{"formula": "metallic silver", "sg": "Fm-3m, cubic", "case": "dissolved Ru", "xc": "DFT-r2SCAN", "remark": "this method missed its lab check on differences between solutes", "equilibrium Ea for diffusion via vacancies, from the ground-state site [eV]": 1.91}
{"formula": "wolfram", "sg": "Pm-3n, cubic", "case": "dissolved Re", "xc": "DFT-r2SCAN", "remark": "this method missed its lab check on differences between solutes", "equilibrium Ea for diffusion via vacancies, from the ground-state site [eV]": 6.91}